Calculated properties

1. baddeleyite-type hafnium dioxide, Lu–N defect pair (Lu$_{\mathrm{Hf}}$–N$_{\mathrm{O}}$): HSE06 (remark: the host may rearrange around Lu_Hf–N_O(+4); N_O(+5) may not be converged) complex binding energy (Lu$_{\mathrm{Hf}}^{1-}$ + N$_{\mathrm{O}}^{5+}$ ⇌ (Lu$_{\mathrm{Hf}}$–N$_{\mathrm{O}}$)$^{4+}$, positive if bound) 1.33 eV
2. 4H-carborundum, Ti–vacancy defect pair (Ti$_{\mathrm{Si}}$–v$_{\mathrm{Si}}$): HSE06 (remark: Ti_Si–v_Si(-4) may not be converged; Ti_Si–v_Si can rearrange into a lower defect; v_Si can rearrange into a lower defect) complex binding energy (Ti$_{\mathrm{Si}}^{1-}$ + v$_{\mathrm{Si}}^{3-}$ ⇌ (Ti$_{\mathrm{Si}}$–v$_{\mathrm{Si}}$)$^{4-}$, positive if bound) 0.53 eV
3. sinoite (disilicon dinitride oxide), C–vacancy defect pair (C$_{\mathrm{N}}$–v$_{\mathrm{N}}$): HSE06 (remark: C_N–v_N(0) can rearrange into a lower defect; C_N–v_N can rearrange into a lower defect; v_N can rearrange into a lower defect) complex binding energy (C$_{\mathrm{N}}^{1-}$ + v$_{\mathrm{N}}^{1+}$ ⇌ (C$_{\mathrm{N}}$–v$_{\mathrm{N}}$)$^{0}$, positive if bound) 1.35 eV
4. alpha-quartz SiO2 [P3221], Mg on Si's site next to interstitial Na: HSE06 (remark: the host may rearrange around Mg_Si–Na_i(+2); the host may rearrange around Mg_Si(+1); a lower state of Mg_Si(+1) may be missing) complex binding energy (p-type limit, E$_F$ = E$_v$, positive if bound) 0.43 eV
5. diamond cubic Si [Fd-3m], As on Si's site next to interstitial F: HSE06 complex binding energy (As$_{\mathrm{Si}}^{1+}$ + F$_{\mathrm{i}}^{1+}$ ⇌ (As$_{\mathrm{Si}}$–F$_{\mathrm{i}}$)$^{2+}$, positive if bound) -0.33 eV, complex binding energy (As$_{\mathrm{Si}}^{1+}$ + F$_{\mathrm{i}}^{1-}$ ⇌ (As$_{\mathrm{Si}}$–F$_{\mathrm{i}}$)$^{0}$, positive if bound) 0.76 eV
6. CaF2 [Fm-3m], interstitial F next to interstitial H: PBE0 complex binding energy (F$_{\mathrm{i}}^{0}$ + H$_{\mathrm{i}}^{1+}$ ⇌ (F$_{\mathrm{i}}$–H$_{\mathrm{i}}$)$^{1+}$, positive if bound) 0.20 eV, complex binding energy (F$_{\mathrm{i}}^{1-}$ + H$_{\mathrm{i}}^{1+}$ ⇌ (F$_{\mathrm{i}}$–H$_{\mathrm{i}}$)$^{0}$, positive if bound) 1.48 eV, complex binding energy (F$_{\mathrm{i}}^{1-}$ + H$_{\mathrm{i}}^{1-}$ ⇌ (F$_{\mathrm{i}}$–H$_{\mathrm{i}}$)$^{2-}$, positive if bound) -0.35 eV
7. ordered Hf$_{0.5}$Zr$_{0.5}$O$_2$ [Pc], Y–H defect pair (Y$_{\mathrm{Zr}}$–H$_{\mathrm{i}}$), an ordered alloy: PBE0 complex binding energy (Y$_{\mathrm{Zr}}^{0}$ + H$_{\mathrm{i}}^{1+}$ ⇌ (Y$_{\mathrm{Zr}}$–H$_{\mathrm{i}}$)$^{1+}$, positive if bound) 0.10 eV, complex binding energy (Y$_{\mathrm{Zr}}^{1-}$ + H$_{\mathrm{i}}^{1+}$ ⇌ (Y$_{\mathrm{Zr}}$–H$_{\mathrm{i}}$)$^{0}$, positive if bound) 0.21 eV, complex binding energy (Y$_{\mathrm{Zr}}^{1-}$ + H$_{\mathrm{i}}^{1-}$ ⇌ (Y$_{\mathrm{Zr}}$–H$_{\mathrm{i}}$)$^{2-}$, positive if bound) 0.17 eV
8. corundum (aluminium oxide), Ca–F defect pair (Ca$_{\mathrm{Al}}$–F$_{\mathrm{O}}$): PBE0 complex binding energy (Ca$_{\mathrm{Al}}^{1+}$ + F$_{\mathrm{O}}^{1+}$ ⇌ (Ca$_{\mathrm{Al}}$–F$_{\mathrm{O}}$)$^{2+}$, positive if bound) 0.24 eV, complex binding energy (Ca$_{\mathrm{Al}}^{0}$ + F$_{\mathrm{O}}^{1+}$ ⇌ (Ca$_{\mathrm{Al}}$–F$_{\mathrm{O}}$)$^{1+}$, positive if bound) 0.59 eV, complex binding energy (Ca$_{\mathrm{Al}}^{1-}$ + F$_{\mathrm{O}}^{1+}$ ⇌ (Ca$_{\mathrm{Al}}$–F$_{\mathrm{O}}$)$^{0}$, positive if bound) 0.90 eV, complex binding energy (Ca$_{\mathrm{Al}}^{1-}$ + F$_{\mathrm{O}}^{1-}$ ⇌ (Ca$_{\mathrm{Al}}$–F$_{\mathrm{O}}$)$^{2-}$, positive if bound) 0.64 eV